First-principles data

formula & space group & theory & result \\
\hline
tetragonal BaO2 & I4/mmm & DFT-r2SCAN & conduction-band density-of-states effective mass 0.66 mₑ; CB effective density of states at 300 K 1.4e+19 per cm³; energy distance from the lowest conduction band to the next 1.69 eV; hole effective mass mp* 2.9 mₑ; hole density-of-states effective mass 6.2 mₑ; valence-band effective DOS at 300 K 3.9e+20 per cm³ \\
Ba2LaOsO6 & C2/m & DFT-r2SCAN & conduction-band density-of-states effective mass 1.7 mₑ; CB effective density of states at 300 K 5.6e+19 per cm³; splitting between the lowest CB and the next like-spin CB 0.49 eV; hole effective mass mp* 2.6 mₑ; hole density-of-states effective mass 3.8 mₑ; valence-band effective DOS at 300 K 1.9e+20 per cm³ \\
breathing pyrochlore CuInCr4S8 & - & DFT-r2SCAN & conduction-band density-of-states effective mass 1.1 mₑ; CB effective density of states at 300 K 2.9e+19 per cm³; splitting between the lowest CB and the next like-spin CB 0.20 eV; hole effective mass mp* 2.8 mₑ; hole density-of-states effective mass 5.8 mₑ; valence-band effective DOS at 300 K 3.5e+20 per cm³ \\
RbC2AsO6 & C2/c & DFT-r2SCAN & conduction-band density-of-states effective mass 8.7 mₑ; CB effective density of states at 300 K 6.5e+20 per cm³; energy distance from the lowest conduction band to the next 0.09 eV; hole effective mass mp* 3.5 mₑ; hole density-of-states effective mass 6.4 mₑ; valence-band effective DOS at 300 K 4.1e+20 per cm³ \\
CsKMgH4 & Cmcm & DFT-r2SCAN & conduction-band density-of-states effective mass 1.1 mₑ; CB effective density of states at 300 K 3e+19 per cm³; energy distance from the lowest conduction band to the next 0.85 eV; hole effective mass mp* 1.8 mₑ; hole density-of-states effective mass 5.5 mₑ; valence-band effective DOS at 300 K 3.2e+20 per cm³ \\
Tl2Al2Sb2O7 & P-3m1 & DFT-r2SCAN & conduction-band density-of-states effective mass 0.89 mₑ; CB effective density of states at 300 K 2.1e+19 per cm³; energy distance from the lowest conduction band to the next 0.99 eV; hole effective mass mp* 8.1 mₑ; hole density-of-states effective mass 21 mₑ; valence-band effective DOS at 300 K 2.4e+21 per cm³ \\
Ca2AcNbN4 & Pmn2_1 & DFT-r2SCAN & conduction-band density-of-states effective mass 0.80 mₑ; CB effective density of states at 300 K 1.8e+19 per cm³; energy distance from the lowest conduction band to the next 0.14 eV; hole effective mass mp* 1.8 mₑ; hole density-of-states effective mass 2.4 mₑ; valence-band effective DOS at 300 K 9.1e+19 per cm³ \\
C15H16INO3 & P2_1 & r²SCAN+rVV10 & conduction-band density-of-states effective mass 7.0 mₑ; CB effective density of states at 300 K 4.7e+20 per cm³; energy distance from the lowest conduction band to the next 0.00 eV; hole effective mass mp* 14 mₑ; hole density-of-states effective mass 7.7 mₑ; valence-band effective DOS at 300 K 5.4e+20 per cm³ \\
Ba3CdTi2O8 & P-3m1 & DFT-r2SCAN & conduction-band density-of-states effective mass 0.68 mₑ; CB effective density of states at 300 K 1.4e+19 per cm³; energy distance from the lowest conduction band to the next 0.69 eV; hole effective mass mp* 4.6 mₑ; hole density-of-states effective mass 10 mₑ; valence-band effective DOS at 300 K 8.4e+20 per cm³ \\
RbTmO2 & R-3m & DFT-r2SCAN & conduction-band density-of-states effective mass 1.3 mₑ; CB effective density of states at 300 K 3.7e+19 per cm³; energy distance from the lowest conduction band to the next 2.66 eV; hole effective mass mp* 2.0 mₑ; hole density-of-states effective mass 6.7 mₑ; valence-band effective DOS at 300 K 4.4e+20 per cm³ \\
(NS2)(AsF6) & C2/m & r²SCAN+rVV10 & conduction-band density-of-states effective mass 9.8 mₑ; CB effective density of states at 300 K 7.7e+20 per cm³; energy distance from the lowest conduction band to the next 0.02 eV; hole effective mass mp* 3.0 mₑ; hole density-of-states effective mass 5.4 mₑ; valence-band effective DOS at 300 K 3.1e+20 per cm³ \\
Rb3Sr2BiO6 & C2/m & DFT-r2SCAN & conduction-band density-of-states effective mass 0.52 mₑ; CB effective density of states at 300 K 9.5e+18 per cm³; energy distance from the lowest conduction band to the next 3.24 eV; hole effective mass mp* 4.7 mₑ; hole density-of-states effective mass 11 mₑ; valence-band effective DOS at 300 K 9.1e+20 per cm³ \\
Cu2ZnSiTe2Se2 & C2 & DFT-r2SCAN & conduction-band density-of-states effective mass 0.13 mₑ; CB effective density of states at 300 K 1.2e+18 per cm³; energy distance from the lowest conduction band to the next 0.82 eV; hole effective mass mp* 0.64 mₑ; hole density-of-states effective mass 1.3 mₑ; valence-band effective DOS at 300 K 3.7e+19 per cm³ \\
Tl3BiSc2Te6 & C2/m & r²SCAN+rVV10 & conduction-band density-of-states effective mass 0.67 mₑ; CB effective density of states at 300 K 1.4e+19 per cm³; energy distance from the lowest conduction band to the next 0.28 eV; hole effective mass mp* 0.23 mₑ; hole density-of-states effective mass 0.24 mₑ; valence-band effective DOS at 300 K 2.9e+18 per cm³ \\
Co(BrO4)2·6H2O & P-3m1 & r²SCAN+rVV10 & conduction-band density-of-states effective mass 0.78 mₑ; CB effective density of states at 300 K 1.7e+19 per cm³; splitting between the lowest CB and the next like-spin CB 0.83 eV; energy distance to the bottom of the conduction band of opposite spin 0.00 eV; hole density-of-states effective mass 33 mₑ; valence-band effective DOS at 300 K 4.8e+21 per cm³ \\
Rb2ZnF5 & P4/mmm & DFT-r2SCAN & conduction-band density-of-states effective mass 32 mₑ; CB effective density of states at 300 K 4.5e+21 per cm³; hole effective mass mp* 2.3 mₑ; hole density-of-states effective mass 5.5 mₑ; valence-band effective DOS at 300 K 3.3e+20 per cm³; E(VB) − E(VB−1) in the spin channel of the valence-band maximum 0.73 eV \\
Ag2Co2NpS6 & C2/m & DFT-r2SCAN & conduction-band density-of-states effective mass 2.5 mₑ; CB effective density of states at 300 K 9.7e+19 per cm³; splitting between the lowest CB and the next like-spin CB 0.10 eV; energy distance to the bottom of the conduction band of opposite spin 0.00 eV; hole effective mass mp* 1.4 mₑ; hole density-of-states effective mass 1.6 mₑ \\
CaIrVO6 & C2/c & DFT-r2SCAN & conduction-band density-of-states effective mass 5.2 mₑ; CB effective density of states at 300 K 3e+20 per cm³; splitting between the lowest CB and the next like-spin CB 0.01 eV; hole effective mass mp* 4.8 mₑ; hole density-of-states effective mass 8.7 mₑ; valence-band effective DOS at 300 K 6.5e+20 per cm³ \\
SrYBS4 & P2_1/m & DFT-r2SCAN & conduction-band density-of-states effective mass 0.88 mₑ; CB effective density of states at 300 K 2.1e+19 per cm³; energy distance from the lowest conduction band to the next 1.01 eV; hole effective mass mp* 0.79 mₑ; hole density-of-states effective mass 1.2 mₑ; valence-band effective DOS at 300 K 3.2e+19 per cm³ \\
NaCeVO5 & C2/c & DFT-r2SCAN & conduction-band density-of-states effective mass 38 mₑ; CB effective density of states at 300 K 5.8e+21 per cm³; energy distance from the lowest conduction band to the next 0.00 eV; hole effective mass mp* 2.1 mₑ; hole density-of-states effective mass 9.8 mₑ; valence-band effective DOS at 300 K 7.7e+20 per cm³ \\
BaTcH9 & P6_3/mmc & DFT-r2SCAN & conduction-band density-of-states effective mass 1.5 mₑ; CB effective density of states at 300 K 4.4e+19 per cm³; energy distance from the lowest conduction band to the next 0.98 eV; hole effective mass mp* 1.1 mₑ; hole density-of-states effective mass 1.7 mₑ; valence-band effective DOS at 300 K 5.7e+19 per cm³ \\
RbK3As2O5 & Cm & DFT-r2SCAN & conduction-band density-of-states effective mass 1.9 mₑ; CB effective density of states at 300 K 6.6e+19 per cm³; energy distance from the lowest conduction band to the next 0.40 eV; hole effective mass mp* 4.8 mₑ; hole density-of-states effective mass 4.2 mₑ; valence-band effective DOS at 300 K 2.2e+20 per cm³ \\
SmP5O14 & P2_1/c & DFT-r2SCAN & conduction-band density-of-states effective mass 0.55 mₑ; CB effective density of states at 300 K 1e+19 per cm³; energy distance from the lowest conduction band to the next 0.42 eV; hole effective mass mp* 27 mₑ; hole density-of-states effective mass 13 mₑ; valence-band effective DOS at 300 K 1.1e+21 per cm³ \\
La3Fe4CmO12 & Pm & r²SCAN+U & conduction-band density-of-states effective mass 10 mₑ; CB effective density of states at 300 K 7.9e+20 per cm³; splitting between the lowest CB and the next like-spin CB 0.00 eV; energy distance to the bottom of the conduction band of opposite spin 0.01 eV; hole effective mass mp* 1.7 mₑ; hole density-of-states effective mass 1.6 mₑ \\
Sr2OsO6 & P21/c & DFT-r2SCAN & conduction-band density-of-states effective mass 1.8 mₑ; CB effective density of states at 300 K 6.1e+19 per cm³; energy distance from the lowest conduction band to the next 0.21 eV; hole effective mass mp* 13 mₑ; hole density-of-states effective mass 20 mₑ; valence-band effective DOS at 300 K 2.2e+21 per cm³ \\
RbCu3Sc2S5 & Cmcm & DFT-r2SCAN & conduction-band density-of-states effective mass 3.4 mₑ; CB effective density of states at 300 K 1.6e+20 per cm³; energy distance from the lowest conduction band to the next 0.00 eV; hole effective mass mp* 0.74 mₑ; hole density-of-states effective mass 0.89 mₑ; valence-band effective DOS at 300 K 2.1e+19 per cm³ \\
NdY2In3Se6 & C2/m & r²SCAN+rVV10 & conduction-band density-of-states effective mass 2.5 mₑ; CB effective density of states at 300 K 9.8e+19 per cm³; energy distance from the lowest conduction band to the next 0.17 eV; hole effective mass mp* 0.23 mₑ; hole density-of-states effective mass 0.25 mₑ; valence-band effective DOS at 300 K 3.2e+18 per cm³ \\
LiBrO4·H2O & C2/c & DFT-r2SCAN & conduction-band density-of-states effective mass 0.88 mₑ; CB effective density of states at 300 K 2.1e+19 per cm³; energy distance from the lowest conduction band to the next 0.48 eV; hole effective mass mp* 8.3 mₑ; hole density-of-states effective mass 16 mₑ; valence-band effective DOS at 300 K 1.7e+21 per cm³ \\
Fe6O7F5 & P1 & r²SCAN+U & conduction-band density-of-states effective mass 1.9 mₑ; CB effective density of states at 300 K 6.5e+19 per cm³; splitting between the lowest CB and the next like-spin CB 1.67 eV; energy distance to the bottom of the conduction band of opposite spin 1.35 eV; hole effective mass mp* 4.0 mₑ; hole density-of-states effective mass 4.9 mₑ \\
SrCa7Mn5Ti3O24 & Cm & r²SCAN+U & conduction-band density-of-states effective mass 0.61 mₑ; CB effective density of states at 300 K 1.2e+19 per cm³; splitting between the lowest CB and the next like-spin CB 0.16 eV; energy distance to the bottom of the conduction band of opposite spin 0.23 eV; hole effective mass mp* 1.8 mₑ; hole density-of-states effective mass 2.2 mₑ \\
RbHgAlF6 & P312 & DFT-r2SCAN & conduction-band density-of-states effective mass 0.89 mₑ; CB effective density of states at 300 K 2.1e+19 per cm³; energy distance from the lowest conduction band to the next 4.37 eV; hole effective mass mp* 15 mₑ; hole density-of-states effective mass 19 mₑ; valence-band effective DOS at 300 K 2e+21 per cm³ \\
C25H35NO4 & P1 & r²SCAN+rVV10 & conduction-band density-of-states effective mass 12 mₑ; CB effective density of states at 300 K 1e+21 per cm³; energy distance from the lowest conduction band to the next 0.26 eV; hole effective mass mp* 7.5 mₑ; hole density-of-states effective mass 7.2 mₑ; valence-band effective DOS at 300 K 4.8e+20 per cm³ \\